Relaxed structures from a DFT study of the ligand transfer F* + BCl3 → Cl* + BFCl2, which hands Cl to a top Zr atom (originally bonded to 5 F and 3 O; already with 1 Cl in place of as many F) on fluorinated monoclinic ZrO2(-111), with 18.0 F per nm²

They can include metastable forms and reference structures, such as a clean host or a free molecule. Learned potentials proposed many of the starting structures, and made any amorphous part.

A slab (BCl4F47O48Zr36), relaxed in r2SCAN+rVV10 with the first 48 atoms held:
136
Lattice="11.9703 0 0 -4.9808 11.1149 0 0 0 27.5" pbc="T T F"
F 9.416 1.998 6.005
F 3.769 5.708 6.004
F -1.879 9.416 6
F 6.556 1.361 6.582
F 0.907 5.067 6.582
F 7.224 8.771 6.582
F 2.499 2.951 6.812
F 8.819 6.657 6.812
F 3.168 10.36 6.813
F -0.054 2.424 6.918
F 6.268 6.127 6.92
F 0.618 9.832 6.919
F 1.662 0.015 7.116
F 7.983 3.722 7.116
F 2.332 7.427 7.116
F 10.669 0.321 7.457
F 5.018 4.027 7.456
F -0.633 7.733 7.457
Zr 9.733 2.516 7.792
Zr 4.082 6.221 7.793
Zr -1.568 9.925 7.79
O 4.276 0.652 7.855
O -1.375 4.358 7.854
O 4.945 8.062 7.856
Zr 6.382 0.217 8.083
Zr 0.73 3.923 8.081
Zr 7.05 7.628 8.082
Zr 3.832 2.529 8.253
Zr -1.818 6.235 8.253
Zr 4.502 9.94 8.254
F 8.421 0.907 8.529
F 2.77 4.612 8.528
F -2.88 8.319 8.529
Zr 0.496 0.382 8.725
Zr 6.815 4.087 8.724
Zr 1.165 7.793 8.724
F 1.828 2.098 8.913
F 8.149 5.802 8.914
F 2.499 9.507 8.915
O 5.924 2.207 8.965
O 0.273 5.912 8.964
O 6.593 9.617 8.966
O -0.662 2.122 9.224
O 5.658 5.827 9.225
O 0.008 9.533 9.225
O 8.57 3.279 9.473
O 2.92 6.984 9.473
O -2.73 10.69 9.473
O 3.852 2.967 10.195
O -1.8 6.672 10.199
O 4.522 10.372 10.203
O 6.657 0.243 10.516
O 1.004 3.946 10.508
O 7.326 7.65 10.519
O 0.223 0.286 10.842
O 6.544 3.993 10.839
O 0.894 7.701 10.838
Zr 5.554 2.02 11.124
Zr -0.092 5.725 11.122
Zr 6.227 9.43 11.133
O 4.25 0.461 11.305
Zr -0.288 2.364 11.338
O -1.399 4.166 11.297
Zr 6.039 6.066 11.343
O 4.924 7.872 11.319
Zr 0.386 9.772 11.338
Zr 8.609 3.544 11.541
Zr 2.956 7.246 11.543
Zr -2.693 10.948 11.544
O 9.718 1.736 11.562
O 4.072 5.443 11.566
O -1.579 9.143 11.569
Zr 2.767 3.887 11.743
Zr 8.422 0.177 11.753
Zr -2.881 7.581 11.757
O 1.774 1.912 12.029
O 8.1 5.608 12.042
O 2.453 9.317 12.035
O 7.319 1.959 12.374
O 1.667 5.665 12.361
O -3.976 9.364 12.373
O 4.466 2.933 12.673
O -1.167 6.63 12.683
O 5.147 10.352 12.697
O -0.267 2.626 13.409
O 6.074 6.322 13.411
O 0.423 10.038 13.403
O 9.012 3.785 13.644
O 2.667 0.088 13.655
O 3.331 7.481 13.656
F 0.181 0.114 13.949
O 2.396 3.704 13.898
F 6.488 3.809 13.942
O -3.245 7.383 13.908
O 3.073 11.107 13.907
F 0.852 7.515 13.961
Zr 1.513 1.825 14.132
Zr 2.184 9.231 14.144
Zr 7.836 5.504 14.165
F 5.535 1.289 14.339
F 6.233 8.684 14.338
F -0.084 4.973 14.387
Zr 4.479 3.373 14.618
Zr -1.148 7.072 14.623
Zr 5.175 10.793 14.64
Zr 7.578 1.987 14.758
Zr 1.958 5.694 14.798
Zr -3.697 9.382 14.792
O 9.683 1.56 15.026
O 4.058 5.257 15.009
O -1.586 8.952 14.993
Zr -1.419 3.386 15.121
Zr 4.918 7.098 15.091
Zr -0.741 10.8 15.103
F 3.289 1.881 15.425
F -2.324 5.567 15.425
F 3.99 9.272 15.391
F 0.35 2.181 15.744
F 6.66 5.894 15.766
F 1.02 9.593 15.756
F 8.302 3.539 15.896
F 2.763 7.176 15.979
F 6.577 10.33 16.023
F -2.877 10.854 15.976
F 5.803 2.96 16.056
F 0.205 6.664 16.062
F 7.364 0.862 16.265
F 1.813 4.54 16.297
F 8.131 8.215 16.285
F 4.569 0.201 16.887
F 5.269 7.661 16.87
Cl -1.17 3.807 17.432
Cl 4.343 10.847 18.151
B 5.301 9.685 19.063
Cl 7.027 9.818 19.099
Cl 4.477 8.465 19.979

A slab (BCl4F47O48Zr36), relaxed in r2SCAN+rVV10 with the first 48 atoms held:
136
Lattice="11.9703 0 0 -4.9808 11.1149 0 0 0 27.5" pbc="T T F"
F 9.416 1.998 6.005
F 3.769 5.708 6.004
F -1.879 9.416 6
F 6.556 1.361 6.582
F 0.907 5.067 6.582
F 7.224 8.771 6.582
F 2.499 2.951 6.812
F 8.819 6.657 6.812
F 3.168 10.36 6.813
F -0.054 2.424 6.918
F 6.268 6.127 6.92
F 0.618 9.832 6.919
F 1.662 0.015 7.116
F 7.983 3.722 7.116
F 2.332 7.427 7.116
F 10.669 0.321 7.457
F 5.018 4.027 7.456
F -0.633 7.733 7.457
Zr 9.733 2.516 7.792
Zr 4.082 6.221 7.793
Zr -1.568 9.925 7.79
O 4.276 0.652 7.855
O -1.375 4.358 7.854
O 4.945 8.062 7.856
Zr 6.382 0.217 8.083
Zr 0.73 3.923 8.081
Zr 7.05 7.628 8.082
Zr 3.832 2.529 8.253
Zr -1.818 6.235 8.253
Zr 4.502 9.94 8.254
F 8.421 0.907 8.529
F 2.77 4.612 8.528
F -2.88 8.319 8.529
Zr 0.496 0.382 8.725
Zr 6.815 4.087 8.724
Zr 1.165 7.793 8.724
F 1.828 2.098 8.913
F 8.149 5.802 8.914
F 2.499 9.507 8.915
O 5.924 2.207 8.965
O 0.273 5.912 8.964
O 6.593 9.617 8.966
O -0.662 2.122 9.224
O 5.658 5.827 9.225
O 0.008 9.533 9.225
O 8.57 3.279 9.473
O 2.92 6.984 9.473
O -2.73 10.69 9.473
O 3.852 2.965 10.2
O -1.8 6.67 10.2
O 4.522 10.374 10.199
O 6.655 0.244 10.512
O 1.008 3.948 10.515
O 7.327 7.65 10.517
O 0.223 0.287 10.841
O 6.543 3.993 10.84
O 0.894 7.698 10.839
Zr 5.555 2.02 11.127
Zr -0.093 5.726 11.124
Zr 6.228 9.429 11.128
O 4.251 0.461 11.31
Zr -0.287 2.363 11.341
O -1.398 4.167 11.303
Zr 6.037 6.066 11.342
O 4.921 7.872 11.308
Zr 0.384 9.772 11.336
Zr 8.609 3.543 11.543
Zr 2.958 7.249 11.542
Zr -2.695 10.948 11.543
O 9.72 1.736 11.562
O 4.071 5.442 11.568
O -1.581 9.144 11.564
Zr 8.421 0.177 11.745
Zr 2.769 3.883 11.749
Zr -2.883 7.584 11.755
O 1.775 1.908 12.032
O 8.102 5.608 12.039
O 2.447 9.32 12.029
O 7.32 1.959 12.371
O 1.67 5.664 12.374
O -3.981 9.365 12.373
O 4.468 2.929 12.688
O -1.17 6.636 12.683
O 5.148 10.346 12.684
O -0.264 2.619 13.411
O 6.079 6.34 13.404
O 0.412 10.023 13.403
O 9.007 3.784 13.649
O 2.667 0.084 13.654
O 3.336 7.505 13.655
O 2.395 3.69 13.901
F 6.489 3.815 13.939
O -3.248 7.391 13.91
O 3.073 11.104 13.893
F 0.18 0.098 13.973
F 0.853 7.511 13.964
Zr 1.51 1.818 14.139
Zr 2.182 9.234 14.142
Zr 7.834 5.511 14.155
F 5.547 1.267 14.337
F -0.099 4.974 14.377
F 6.219 8.694 14.358
Zr 4.489 3.366 14.629
Zr -1.152 7.075 14.625
Zr 5.162 10.785 14.627
Zr 7.588 1.976 14.769
Zr 1.953 5.686 14.773
Zr -3.709 9.381 14.803
O 9.697 1.555 15.016
O 4.053 5.253 14.957
O -1.604 8.952 15.017
Zr -1.42 3.385 15.13
Zr 4.91 7.095 15.101
Zr -0.746 10.794 15.096
F 3.301 1.871 15.426
F -2.337 5.575 15.424
F 3.968 9.293 15.428
F 0.349 2.184 15.75
F 6.648 5.874 15.754
F 1.015 9.59 15.755
F 8.341 3.511 15.916
F 5.885 2.906 16.027
F 2.763 7.15 15.972
F -2.91 10.869 15.97
F 0.19 6.668 16.063
F 6.501 10.355 16.067
F 7.443 0.817 16.269
F 1.777 4.539 16.274
F 8.09 8.223 16.296
F 4.563 0.197 16.882
F 5.244 7.619 16.882
Cl -1.147 3.847 17.432
Cl 4.101 4.224 18.161
B 5.687 3.721 18.74
Cl 6.974 4.881 18.809
Cl 5.925 2.087 19.253

A slab (BCl4F47O48Zr36), relaxed in r2SCAN+rVV10 with the first 48 atoms held:
136
Lattice="11.9703 0 0 -4.9808 11.1149 0 0 0 27.5" pbc="T T F"
F 9.416 1.998 6.005
F 3.769 5.708 6.004
F -1.879 9.416 6
F 6.556 1.361 6.582
F 0.907 5.067 6.582
F 7.224 8.771 6.582
F 2.499 2.951 6.812
F 8.819 6.657 6.812
F 3.168 10.36 6.813
F -0.054 2.424 6.918
F 6.268 6.127 6.92
F 0.618 9.832 6.919
F 1.662 0.015 7.116
F 7.983 3.722 7.116
F 2.332 7.427 7.116
F 10.669 0.321 7.457
F 5.018 4.027 7.456
F -0.633 7.733 7.457
Zr 9.733 2.516 7.792
Zr 4.082 6.221 7.793
Zr -1.568 9.925 7.79
O 4.276 0.652 7.855
O -1.375 4.358 7.854
O 4.945 8.062 7.856
Zr 6.382 0.217 8.083
Zr 0.73 3.923 8.081
Zr 7.05 7.628 8.082
Zr 3.832 2.529 8.253
Zr -1.818 6.235 8.253
Zr 4.502 9.94 8.254
F 8.421 0.907 8.529
F 2.77 4.612 8.528
F -2.88 8.319 8.529
Zr 0.496 0.382 8.725
Zr 6.815 4.087 8.724
Zr 1.165 7.793 8.724
F 1.828 2.098 8.913
F 8.149 5.802 8.914
F 2.499 9.507 8.915
O 5.924 2.207 8.965
O 0.273 5.912 8.964
O 6.593 9.617 8.966
O -0.662 2.122 9.224
O 5.658 5.827 9.225
O 0.008 9.533 9.225
O 8.57 3.279 9.473
O 2.92 6.984 9.473
O -2.73 10.69 9.473
O 3.852 2.965 10.196
O -1.799 6.672 10.198
O 4.521 10.372 10.204
O 6.658 0.243 10.517
O 1.005 3.947 10.509
O 7.326 7.652 10.517
O 0.223 0.287 10.842
O 6.544 3.992 10.84
O 0.894 7.701 10.839
Zr 5.555 2.02 11.126
Zr -0.092 5.725 11.122
Zr 6.227 9.43 11.132
O 4.251 0.461 11.308
Zr -0.289 2.363 11.338
O -1.4 4.166 11.298
Zr 6.038 6.066 11.339
O 4.923 7.873 11.317
Zr 0.387 9.772 11.34
Zr 8.609 3.542 11.542
Zr 2.956 7.248 11.543
Zr -2.693 10.948 11.544
O 9.718 1.735 11.561
O 4.071 5.443 11.563
O -1.578 9.144 11.569
Zr 2.768 3.887 11.743
Zr 8.421 0.175 11.755
Zr -2.881 7.583 11.752
O 1.774 1.911 12.028
O 8.1 5.609 12.035
O 2.451 9.317 12.037
O 7.319 1.956 12.378
O 1.667 5.665 12.364
O -3.978 9.366 12.372
O 4.468 2.935 12.675
O -1.17 6.629 12.682
O 5.149 10.351 12.7
O -0.267 2.624 13.407
O 6.071 6.318 13.405
O 0.423 10.037 13.406
O 9.007 3.788 13.648
O 2.664 0.087 13.656
O 3.333 7.488 13.655
O 2.395 3.701 13.896
O -3.247 7.387 13.903
O 3.074 11.1 13.909
F 0.18 0.108 13.966
F 6.491 3.804 13.953
F 0.849 7.512 13.959
Zr 1.51 1.826 14.13
Zr 7.833 5.509 14.154
Zr 2.182 9.227 14.151
F 5.533 1.287 14.341
F 6.229 8.68 14.342
F -0.092 4.97 14.383
Zr 4.481 3.37 14.621
Zr -1.152 7.068 14.622
Zr 5.172 10.785 14.644
Zr 7.581 1.978 14.762
Zr 1.952 5.689 14.795
Zr -3.695 9.377 14.79
O 9.689 1.555 15.008
O 4.052 5.255 15.005
O -1.587 8.949 14.992
Zr -1.423 3.384 15.127
Zr 4.914 7.093 15.091
Zr -0.743 10.799 15.105
F 3.285 1.88 15.426
F -2.338 5.57 15.422
F 3.986 9.278 15.416
F 0.343 2.18 15.743
F 6.665 5.888 15.759
F 1.013 9.588 15.761
F 8.328 3.503 15.917
F 2.746 7.179 15.968
F 6.579 10.31 16.038
F -2.873 10.846 15.979
F 5.804 2.956 16.061
F 0.2 6.658 16.06
F 7.364 0.841 16.262
F 1.811 4.533 16.293
F 8.128 8.212 16.285
F 4.572 0.212 16.885
F 5.239 7.611 16.877
Cl -1.139 3.865 17.421
Cl 9.542 0.129 18.139
Cl 0.442 0.766 18.825
B 6.114 10.753 18.812
Cl 6.29 9.17 19.481

A slab (Cl2F46O48Zr36), relaxed in r2SCAN+rVV10 with the first 48 atoms held:
132
Lattice="11.9703 0 0 -4.9808 11.1149 0 0 0 27.5" pbc="T T F"
F 9.416 1.998 6.005
F 3.769 5.708 6.004
F -1.879 9.416 6
F 6.556 1.361 6.582
F 0.907 5.067 6.582
F 7.224 8.771 6.582
F 2.499 2.951 6.812
F 8.819 6.657 6.812
F 3.168 10.36 6.813
F -0.054 2.424 6.918
F 6.268 6.127 6.92
F 0.618 9.832 6.919
F 1.662 0.015 7.116
F 7.983 3.722 7.116
F 2.332 7.427 7.116
F 10.669 0.321 7.457
F 5.018 4.027 7.456
F -0.633 7.733 7.457
Zr 9.733 2.516 7.792
Zr 4.082 6.221 7.793
Zr -1.568 9.925 7.79
O 4.276 0.652 7.855
O -1.375 4.358 7.854
O 4.945 8.062 7.856
Zr 6.382 0.217 8.083
Zr 0.73 3.923 8.081
Zr 7.05 7.628 8.082
Zr 3.832 2.529 8.253
Zr -1.818 6.235 8.253
Zr 4.502 9.94 8.254
F 8.421 0.907 8.529
F 2.77 4.612 8.528
F -2.88 8.319 8.529
Zr 0.496 0.382 8.725
Zr 6.815 4.087 8.724
Zr 1.165 7.793 8.724
F 1.828 2.098 8.913
F 8.149 5.802 8.914
F 2.499 9.507 8.915
O 5.924 2.207 8.965
O 0.273 5.912 8.964
O 6.593 9.617 8.966
O -0.662 2.122 9.224
O 5.658 5.827 9.225
O 0.008 9.533 9.225
O 8.57 3.279 9.473
O 2.92 6.984 9.473
O -2.73 10.69 9.473
O 3.822 2.972 10.214
O -1.801 6.611 10.209
O 4.53 10.395 10.166
O 6.589 0.253 10.49
O 0.988 3.922 10.537
O 7.362 7.648 10.497
O 0.24 0.275 10.802
O 6.539 4.011 10.845
O 0.888 7.698 10.845
Zr -0.061 5.699 11.134
Zr 6.246 9.404 11.081
Zr 5.487 2.061 11.168
O 4.934 7.872 11.199
Zr -0.329 2.292 11.323
Zr 6.037 6.073 11.326
O 4.208 0.474 11.39
Zr 0.372 9.78 11.377
O 9.652 1.737 11.515
O -1.353 4.104 11.527
Zr 2.966 7.268 11.539
Zr 8.358 0.171 11.646
Zr 8.584 3.559 11.572
O 4.085 5.464 11.565
O -1.593 9.161 11.6
Zr -2.714 10.957 11.557
Zr -2.869 7.564 11.747
Zr 2.789 3.893 11.821
O 8.118 5.631 12.036
O 2.43 9.359 12
O 1.752 1.952 12.106
O 7.244 1.976 12.349
O 1.712 5.679 12.372
O -4.007 9.381 12.387
O -1.139 6.64 12.642
O 5.136 10.303 12.572
O 4.467 2.993 12.747
O -0.38 1.382 13.317
O 6.105 6.417 13.388
O 0.524 10.179 13.443
O 3.507 7.709 13.548
O 8.649 3.728 13.68
O 2.464 0.004 13.76
O 8.162 0.101 13.796
O -3.192 7.371 13.897
F 0.924 7.564 13.95
O 2.266 3.641 13.985
Zr 1.377 1.74 14.178
Zr 7.799 5.516 14.176
Zr 2.293 9.289 14.169
F -0.018 5.003 14.302
Zr 5.355 11.039 14.342
F 6.362 3.814 14.478
F 6.337 8.923 14.515
F 5.477 1.452 14.555
Zr 7.697 2.031 14.589
Zr -1.109 6.91 14.596
Zr -3.444 9.309 14.747
Zr 4.295 3.39 14.831
O 3.984 5.376 14.846
Zr 1.893 5.681 14.866
O -1.388 8.855 14.874
Zr 4.924 7.205 15.039
O 9.691 1.652 15.107
Zr -0.619 10.787 15.234
F 4.126 9.544 15.339
F -4.705 11.076 15.29
F 3.135 1.743 15.478
F -2.418 5.579 15.463
F 0.161 2.576 15.773
F 6.666 6.054 15.771
F 2.732 7.392 15.791
F 1.117 9.621 15.797
F 0.288 6.613 16.07
F 7.327 1.061 16.205
F -2.481 10.53 16.196
F 8.388 3.405 16.313
F 8.121 8.346 16.335
F 1.985 4.571 16.413
F 4.999 3.299 16.594
Zr 10.291 2.809 16.729
F 5.118 7.688 16.86
F 4.794 0.269 16.961
Cl -1.047 4.609 18.082
Cl 10.334 0.992 18.159

A slab (BCl4F47O48Zr36), relaxed in r2SCAN+rVV10 with the first 48 atoms held:
136
Lattice="11.9703 0 0 -4.9808 11.1149 0 0 0 27.5" pbc="T T F"
F 9.416 1.998 6.005
F 3.769 5.708 6.004
F -1.879 9.416 6
F 6.556 1.361 6.582
F 0.907 5.067 6.582
F 7.224 8.771 6.582
F 2.499 2.951 6.812
F 8.819 6.657 6.812
F 3.168 10.36 6.813
F -0.054 2.424 6.918
F 6.268 6.127 6.92
F 0.618 9.832 6.919
F 1.662 0.015 7.116
F 7.983 3.722 7.116
F 2.332 7.427 7.116
F 10.669 0.321 7.457
F 5.018 4.027 7.456
F -0.633 7.733 7.457
Zr 9.733 2.516 7.792
Zr 4.082 6.221 7.793
Zr -1.568 9.925 7.79
O 4.276 0.652 7.855
O -1.375 4.358 7.854
O 4.945 8.062 7.856
Zr 6.382 0.217 8.083
Zr 0.73 3.923 8.081
Zr 7.05 7.628 8.082
Zr 3.832 2.529 8.253
Zr -1.818 6.235 8.253
Zr 4.502 9.94 8.254
F 8.421 0.907 8.529
F 2.77 4.612 8.528
F -2.88 8.319 8.529
Zr 0.496 0.382 8.725
Zr 6.815 4.087 8.724
Zr 1.165 7.793 8.724
F 1.828 2.098 8.913
F 8.149 5.802 8.914
F 2.499 9.507 8.915
O 5.924 2.207 8.965
O 0.273 5.912 8.964
O 6.593 9.617 8.966
O -0.662 2.122 9.224
O 5.658 5.827 9.225
O 0.008 9.533 9.225
O 8.57 3.279 9.473
O 2.92 6.984 9.473
O -2.73 10.69 9.473
O 3.857 2.969 10.191
O -1.801 6.668 10.207
O 4.52 10.371 10.209
O 6.661 0.245 10.526
O 1.004 3.946 10.506
O 7.334 7.662 10.538
O 0.228 0.282 10.843
O 6.544 3.994 10.842
O 0.89 7.701 10.84
Zr 5.564 2.019 11.124
Zr -0.09 5.725 11.131
Zr 6.206 9.443 11.158
O 4.244 0.462 11.296
Zr -0.292 2.361 11.323
O -1.394 4.166 11.309
O 4.915 7.874 11.306
Zr 0.389 9.776 11.337
Zr 6.044 6.078 11.354
O 9.712 1.739 11.534
Zr 8.605 3.544 11.543
Zr 2.957 7.246 11.545
Zr -2.685 10.947 11.525
O 4.085 5.442 11.584
O -1.587 9.14 11.569
Zr 2.776 3.884 11.731
Zr 8.445 0.175 11.777
Zr -2.873 7.562 11.765
O 1.777 1.907 12.018
O 8.097 5.61 12.046
O 2.453 9.316 12.029
O 7.318 1.959 12.388
O 1.675 5.661 12.353
O -3.985 9.367 12.416
O 4.457 2.911 12.665
O -1.168 6.616 12.711
O 5.177 10.367 12.726
O -0.29 2.546 13.394
O 6.118 6.436 13.415
O 0.421 10.073 13.39
O 8.992 3.784 13.625
O 2.61 0.052 13.656
O 3.31 7.48 13.659
O 2.392 3.688 13.876
F 6.446 3.853 13.911
O -3.221 7.37 13.941
F 0.842 7.527 13.93
O 3.059 11.103 13.92
Zr 1.489 1.823 14.111
Zr 2.164 9.231 14.125
Zr 7.828 5.5 14.177
F 0.157 0.065 14.272
F 5.527 1.291 14.34
F -0.052 4.927 14.349
F 6.226 8.829 14.549
Zr 4.457 3.366 14.608
Zr -3.589 9.382 14.649
Zr -1.107 7.049 14.666
Zr 7.557 2.028 14.75
Zr 1.996 5.684 14.772
Zr 5.076 10.821 14.757
O 4.107 5.267 14.918
O -1.53 8.948 14.899
O 9.628 1.634 14.966
Zr -1.417 3.401 15.107
Zr 4.923 7.128 15.125
Zr -0.73 10.817 15.126
F 3.275 1.847 15.402
F -2.288 5.504 15.369
F 3.897 9.242 15.419
F 0.405 2.334 15.734
F 6.67 5.928 15.772
F 0.992 9.577 15.751
F 8.214 3.635 15.856
F 5.788 2.958 16.042
F 0.36 6.57 16.005
F 2.822 7.112 15.999
F -2.806 10.778 15.991
F 7.423 0.882 16.262
F 1.952 4.502 16.27
F 8.041 8.393 16.263
F 4.626 0.242 16.891
F 5.218 7.57 16.934
Cl 6.013 10.748 16.944
F -1.753 7.315 17.138
Cl -1.252 3.762 17.437
B -2.578 7.653 18.154
Cl 8.267 6.471 18.71
Cl -2.314 9.186 18.903

A slab (BCl4F47O48Zr36), relaxed in r2SCAN+rVV10 with the first 48 atoms held:
136
Lattice="11.9703 0 0 -4.9808 11.1149 0 0 0 27.5" pbc="T T F"
F 9.416 1.998 6.005
F 3.769 5.708 6.004
F -1.879 9.416 6
F 6.556 1.361 6.582
F 0.907 5.067 6.582
F 7.224 8.771 6.582
F 2.499 2.951 6.812
F 8.819 6.657 6.812
F 3.168 10.36 6.813
F -0.054 2.424 6.918
F 6.268 6.127 6.92
F 0.618 9.832 6.919
F 1.662 0.015 7.116
F 7.983 3.722 7.116
F 2.332 7.427 7.116
F 10.669 0.321 7.457
F 5.018 4.027 7.456
F -0.633 7.733 7.457
Zr 9.733 2.516 7.792
Zr 4.082 6.221 7.793
Zr -1.568 9.925 7.79
O 4.276 0.652 7.855
O -1.375 4.358 7.854
O 4.945 8.062 7.856
Zr 6.382 0.217 8.083
Zr 0.73 3.923 8.081
Zr 7.05 7.628 8.082
Zr 3.832 2.529 8.253
Zr -1.818 6.235 8.253
Zr 4.502 9.94 8.254
F 8.421 0.907 8.529
F 2.77 4.612 8.528
F -2.88 8.319 8.529
Zr 0.496 0.382 8.725
Zr 6.815 4.087 8.724
Zr 1.165 7.793 8.724
F 1.828 2.098 8.913
F 8.149 5.802 8.914
F 2.499 9.507 8.915
O 5.924 2.207 8.965
O 0.273 5.912 8.964
O 6.593 9.617 8.966
O -0.662 2.122 9.224
O 5.658 5.827 9.225
O 0.008 9.533 9.225
O 8.57 3.279 9.473
O 2.92 6.984 9.473
O -2.73 10.69 9.473
O 3.856 2.966 10.195
O -1.801 6.669 10.196
O 4.519 10.375 10.21
O 6.663 0.248 10.533
O 1.008 3.939 10.502
O 7.327 7.661 10.524
O 0.227 0.285 10.845
O 6.542 3.991 10.842
O 0.893 7.701 10.838
Zr 5.563 2.02 11.128
Zr -0.085 5.719 11.114
Zr 6.209 9.443 11.155
O 4.246 0.463 11.308
Zr -0.293 2.36 11.329
O -1.394 4.164 11.295
Zr 6.039 6.075 11.348
O 4.916 7.873 11.306
Zr 0.389 9.775 11.339
O 9.711 1.741 11.545
Zr 8.607 3.55 11.546
Zr 2.956 7.244 11.543
Zr -2.688 10.945 11.536
O 4.082 5.439 11.583
O -1.587 9.141 11.567
Zr 2.771 3.883 11.738
Zr -2.884 7.571 11.742
Zr 8.442 0.175 11.78
O 1.778 1.906 12.03
O 8.085 5.616 12.039
O 2.453 9.314 12.034
O 1.669 5.656 12.35
O 7.323 1.965 12.399
O -3.988 9.369 12.405
O 4.457 2.92 12.674
O -1.165 6.617 12.666
O 5.174 10.361 12.729
O -0.29 2.555 13.4
O 6.102 6.419 13.419
O 0.414 10.045 13.394
O 9.023 3.836 13.627
O 3.324 7.474 13.649
O 2.618 0.05 13.668
O 2.387 3.693 13.896
F 6.456 3.85 13.922
O -3.219 7.377 13.899
F 0.852 7.502 13.942
O 3.053 11.098 13.926
Zr 1.486 1.819 14.121
Zr 2.166 9.218 14.133
F 0.163 0.059 14.242
Zr 7.828 5.513 14.181
F 5.522 1.28 14.336
F -0.081 4.946 14.357
F 6.245 8.802 14.548
Zr 4.459 3.368 14.614
Zr -1.129 7.046 14.602
Zr -3.604 9.363 14.71
Zr 5.088 10.822 14.742
Zr 7.545 2.009 14.771
Zr 1.964 5.681 14.797
O 9.624 1.63 14.968
O 4.072 5.261 14.972
O -1.531 8.931 14.953
Zr -1.433 3.408 15.125
Zr 4.909 7.116 15.103
Zr -0.734 10.803 15.128
F 3.275 1.856 15.411
F -2.318 5.579 15.439
F 3.922 9.235 15.397
F 0.39 2.326 15.739
F 6.652 5.921 15.772
F 1.001 9.593 15.75
F 8.234 3.623 15.851
F 5.804 2.942 16.039
F 0.222 6.62 16.041
F 2.747 7.156 15.97
F -2.811 10.775 16.01
F 7.418 0.865 16.279
F 1.853 4.536 16.303
F 8.141 8.278 16.26
F 4.626 0.245 16.887
F 5.178 7.563 16.926
Cl 6.105 10.685 16.898
Cl -1.268 3.762 17.448
Cl 2.762 9.41 18.477
F 3.325 6.868 18.943
B 3.727 8.103 19.125
Cl 5.148 8.419 20.077
